First-principles data

hexagonal Re<sub>7</sub>Ir (P-6m2), wavelength: 633, thickness: 10 by r²SCAN -> lowest plasma energy ħω_p over all polarisations 5.25 eV, E<sub>p</sub>,mid/E<sub>p</sub>,max of the three principal plasma energies 0.75, reflectivity at 633 nm 54 %, plasmonic quality factor −ε<sub>1</sub>/ε<sub>2</sub> at 633 nm 0.00, CIE L* 78, CIELAB red–green component 0.00
rhombohedral Ba<sub>8</sub>O<sub>7</sub> (R-3m) by r²SCAN -> lowest plasma energy ħω_p over all polarisations 1.27 eV, E<sub>p</sub>,mid/E<sub>p</sub>,max of the three principal plasma energies 1, integrated solar absorptance A<sub>sol</sub> of an optically flat surface 81 %, plasmonic quality factor −ε<sub>1</sub>/ε<sub>2</sub> at 1550 nm 1.13, reflectivity at 1550 nm 61 %, 1550 nm reflectivity contrast between light polarizations 0 points
tetragonal Nb<sub>2</sub>WO<sub>6</sub> (P4<sub>2</sub>/mnm) by r²SCAN -> lowest plasma energy ħω_p over all polarisations 3.50 eV, E<sub>p</sub>,mid/E<sub>p</sub>,max of the three principal plasma energies 0.75, integrated solar absorptance A<sub>sol</sub> of an optically flat surface 49 %, visible light transmittance of a film 10 nm thick 69 %, plasmonic quality factor −ε<sub>1</sub>/ε<sub>2</sub> at 633 nm 0.79, reflectivity at 633 nm 43 %
cubic SrY<sub>3</sub>Te<sub>4</sub> (Pm-3m) by r²SCAN -> lowest plasma energy ħω_p over all polarisations 4.86 eV, E<sub>p</sub>,mid/E<sub>p</sub>,max of the three principal plasma energies 1, integrated solar absorptance A<sub>sol</sub> of an optically flat surface 50 %, visible light transmittance of a film 200 nm thick 17 %, plasmonic quality factor −ε<sub>1</sub>/ε<sub>2</sub> at 555 nm 0.00, reflectivity at 555 nm 4 %
Mg2HfZr3N6 (P-1) by r²SCAN -> lowest plasma energy ħω_p over all polarisations 4.04 eV, E<sub>p</sub>,mid/E<sub>p</sub>,max of the three principal plasma energies 0.95, integrated solar absorptance A<sub>sol</sub> of an optically flat surface 47 %, visible light transmittance of a film 200 nm thick 7 %, plasmonic quality factor −ε<sub>1</sub>/ε<sub>2</sub> at 555 nm 0.00, reflectivity at 555 nm 10 %
trigonal ScIr<sub>2</sub>O<sub>6</sub> (P-31m) by r²SCAN -> lowest plasma energy ħω_p over all polarisations 0.46 eV, E<sub>p</sub>,mid/E<sub>p</sub>,max of the three principal plasma energies 1, integrated solar absorptance A<sub>sol</sub> of an optically flat surface 70 %, visible light transmittance of a film 10 nm thick 86 %, plasmonic quality factor −ε<sub>1</sub>/ε<sub>2</sub> at 633 nm 0.00, reflectivity at 633 nm 9 %
monoclinic Ta<sub>3</sub>SeS<sub>8</sub> (P2<sub>1</sub>/m) by r²SCAN -> lowest plasma energy ħω_p over all polarisations 0.76 eV, E<sub>p</sub>,mid/E<sub>p</sub>,max of the three principal plasma energies 0.36, integrated solar absorptance A<sub>sol</sub> of an optically flat surface 60 %, plasmonic quality factor −ε<sub>1</sub>/ε<sub>2</sub> at 1064 nm 0.00, reflectivity at 1064 nm 39 %, 1064 nm reflectivity contrast between light polarizations 51 points
tetragonal Ba<sub>5</sub>Sr<sub>2</sub>La<sub>6</sub>Mg<sub>16</sub>Au<sub>18</sub>Te<sub>13</sub> (P4/mmm), wavelength: 633, thickness: 10 by r²SCAN -> lowest plasma energy ħω_p over all polarisations 0.06 eV, E<sub>p</sub>,mid/E<sub>p</sub>,max of the three principal plasma energies 1, reflectivity at 633 nm 67 %, plasmonic quality factor −ε<sub>1</sub>/ε<sub>2</sub> at 633 nm 1.14, CIE L* 79, CIELAB red–green component 2